Calculated properties

RPBE//rev-vdW-DF2 gives the reaction HI* + Cl* → HCl* + I* on Ru(0001) precovered with 7.9 Cl per nm² (A = 1.02 nm²) (remark: the barrier may be too high, as the path starts above the reactants' lowest state; it binds differently on the clean surface) an energy of the transition state less that on the clean surface, both relative to the gas of 3.37 eV.
PBE0-D3(BJ)/SMD//B3LYP-D4 with 12 explicit outer waters gives the aqueous half-reaction [VO2Cl(H2O)3] + e⁻ ⇌ [VOCl(OH)2(H2O)]⁻ + H2O (remark: the method's mean absolute error on like measurements is 0.19 V) a standard reduction potential vs SHE of 0.94 V.